compound & space group & case & method & remark & result \\
\hline
zirconium nitride & Fm$\bar{3}$m, No. 225 & aluminum on a zirconium site at a coherent twin boundary on (111) passing through the cation plane & r2SCAN meta-GGA & not checked against measurements & E$_{seg}$ at the site nearest the fault plane, negative for binding 1.572 eV; segregation energy at the lowest-energy site near the fault (negative = bound) -0.135 eV; change in fault energy per 1% of sites, estimated for a dilute random solid solution 18.5 mJ/m² \\
a-Ga-Zn-O (cation ratio Ga:Zn = 1:1) & - & O atom (bonded to 2 Ga and 1 Zn; 2.76 Å from the defect) at an O vacancy holding one H (charge +1; as H on metal; the missing O was bonded to 2 Ga and 1 Zn; nearest metals Ga at 1.8 Å, Ga at 2.7 Å, Zn at 3.0 Å, Zn at 3.5 Å and Ga at 3.6 Å) & HSE06 on r2SCAN geometries & such values missed their lab check; a learned potential made the glass & C_Q(¹⁷O) 4.89 MHz \\
the reactant complex of the gas-phase ligand exchange Cu(P(CH3)3)Cp + Al(CH3)3 → Cu(P(CH3)3)(CH3) + Al(CH3)2Cp & - & singlet & ωB97X-D3(BJ) & - & distance between the Al and C atoms that become bonded in the reaction 2.88 angstrom; Al-C Mayer bond order (bond formed by the reaction) 0.28 \\
gallium arsenide & - & B–O complex (B$_{Ga}$–O$_{As}$), charge 0, spin 1/2, about C3v symmetry, nucleus: As with 4 Ga at 2.45 to 2.46 Å, 5.85 Å from the atom with the most spin, mean of 3 alike & DD-PBE0 on HSE06 geometries & this charge is never the stable one; the isotropic part lacks core polarization & ⁷⁵As isotropic hfcc 76.4 MHz; ⁷⁵As dipolar hyperfine coupling A$_{dip}$ (A∥ = A$_{iso}$ + 2A_dip) 6.54 MHz \\
a layer of atomic F on the Ni/Si-terminated NiSi(010) surface & - & axes b < a < c, 10.4 F atoms/nm² & r2SCAN+rVV10 on rescaled rev-vdW-DF2 geometries & the same calculation in rev-vdW-DF2 missed its lab check on pure metals; metastable, as a structure with a displaced host atom lies lower & mean adsorption energy per F atom, F taken from gaseous HF minus ½ H$_2$, negative if exothermic -1.39 eV \\
Me3SiH/bare Cu(100) & - & molecular adsorption, coverage 0.99 nm⁻² & r2SCAN+rVV10 & - & E$_{def}$(surface) 0.02 eV; adsorbate deformation energy 0.06 eV; interaction energy of the deformed adsorbate and surface -0.84 eV; nonlocal dispersion component of E$_{ads}$ -0.36 eV \\
short-circuited TiN(111)/Al$_{0.67}$Sc$_{0.33}$N(0001)/TiN(111) capacitor with a wurtzite film and Ti-terminated electrodes & - & 8 cation planes thick, ordered alloy with zigzag chains of the rarer cation, rock-salt TiN strained to fit the film, single domain, with Ga in place of all the outermost cations at its top interface, polarized toward the top interface & r2SCAN+rVV10 & not checked against measurements; the electrode is strained by up to 5.6%; an interface reacted & ratio of the out-of-plane polarization in the middle of the film to that of the bulk 99 % \\
a-In-Ga-O (cation ratio In:Ga = 2:1) & - & In atom (bonded to 5 O; 3.86 Å from the defect) at an O vacancy (charge 0; the missing O was bonded to 2 In and 1 Ga; nearest metals In at 1.9 Å, In at 2.1 Å, Ga at 2.2 Å, In at 3.6 Å and In at 3.6 Å) & r2SCAN meta-GGA & not checked against measurements; a learned potential made the glass; it may ionize in a larger cell; with the core hole its sign may differ & initial-state ΔBE(In 1s) vs. the In mean in the defect-free film -0.38 eV; initial-state contribution to the In 1s binding energy shift, referenced to the same atom with no defect present -0.01 eV \\
Ru(PF$_3$)* → Ru* + PF$_3$* step on aluminum/ruthenium-terminated RuAl(110) & - & - & r2SCAN+rVV10//rev-vdW-DF2 & this method puts whole depositions too far uphill; the slab's lower magnetic state isn't used & reaction energy with each species adsorbed separately -0.65 eV \\
MgZn7Se8 & F-43m & interstitial Pt, an ordered alloy, in the growth that favours it most, with chemical potentials relative to the elements of -0.18 eV for Pt & r2SCAN with HSE06 band edges & a lower state may be missing; not checked against measurements & defect formation energy of the +2 charge state for E$_F$ at the valence band edge 1.52 eV; defect formation energy of the +1 charge state for E$_F$ at the valence band edge 1.51 eV; defect formation energy of the 0 charge state for E$_F$ at the valence band edge 2.23 eV; defect formation energy of the -1 charge state for E$_F$ at the valence band edge 5.24 eV; midgap formation energy 2.23 eV \\
monoclinic hafnium oxide & P2$_1$/c, No. 14 & Sc–Si complex (Sc$_{Hf}$–Si$_{Hf}$), charge 0, spin 1/2, about C1 symmetry, nucleus: O with 1 O at 2.10 Å and 3 Hf at 2.10 to 2.16 Å, 2.1 Å from the atom with the most spin & PBEsol on HSE06 geometries & a lower, rearranged state exists & isotropic hyperfine parameter a for ¹⁷O -55.6 MHz; anisotropic part b of the ¹⁷O hyperfine interaction (A∥ = a$_{iso}$ + 2b) -68.1 MHz; e²qQ/h for ¹⁷O -5.35 MHz; atomic spin population (Voronoi partitioning) 0.426 electrons \\
ordered Hf$_{0.5}$Zr$_{0.5}$O$_2$ & Cmmm, No. 65 & substitutional Cd impurity at the Hf site (Cd$_{Hf}$) & r2SCAN with HSE06 band edges + a polaron self-interaction correction & - & zero-phonon line energy E$_{ZPL}$ for capture of an electron by the defect with charge -1 4.44 eV; lattice reorganization energy λ (e⁻ capture, initial q = -1) 1.36 eV; average phonon energy for electron capture in charge state -1 49 meV; lower limit of the Huang-Rhys parameter for electron capture at q = -1 27.4; classical barrier for nonradiative electron capture in the -1 charge state 1.76 eV; free-to-bound emission linewidth at 300 K (electron capture in charge state -1) 0.71 eV \\
amorphous In$_2$O$_3$ & - & In atom (bonded to 5 O at 2.05 to 2.21 Å), quenched sample no. 6, free of defects & r2SCAN with semicore states & such values missed their lab check, which had only other elements; a learned potential made the glass & ¹¹⁵In nuclear quadrupole coupling constant (C_Q) -191 MHz \\
reaction MoO$_2$Br$_2$(g) + 8/3 SiH$_3$CH$_3$(g) → MoSi$_2$(s) + 2/3 SiBr$_3$CH$_3$(g) + 2 CO(g) + 7 H$_2$(g) & - & - & ωB97M(2) with measured sublimation enthalpies and rev-vdW-DF2's formation energy of the solid & the same calculation in ωB97M-V missed its lab check & ΔH(298 K) of reaction 0.51 eV \\
the reaction SiClCH3* → SiCH3* + Cl* on Co/Si-terminated CoSi2(110) & - & - & r2SCAN+rVV10//rev-vdW-DF2 & the same calculation in rev-vdW-DF2 missed its lab check & transition-state energy relative to the adsorbed reactant 0.23 eV \\
hafnium silicate & I4$_1$/amd, No. 141 & substitutional Fe impurity at the Hf site (Fe$_{Hf}$), total magnetic moment 7 μB for q = +1 and 6 μB for q = 0, metastable configuration at q = +1 & HSE06 hybrid DFT & the spin is unsure; from an extrapolated curve; such barriers missed their lab check, and real ones can be far lower & classical hole capture barrier at charge 0 from the configuration coordinate diagram 0.15 eV; Marcus hole-capture barrier, q = 0 0.17 eV \\